Calculated properties

Co diffusion along the Σ27 (115)[1-10] symmetric tilt grain boundary in fcc Cu by RPBE (remark: the same calculation in r2SCAN missed its lab check) => Co–V pair migration energy along [1-10] (Cu sites) 0.48 eV, Co–V pair migration energy along [55-2] (Cu sites) 0.66 eV, Em of the Co interstitial/interstitialcy along [1-10] 0.36 eV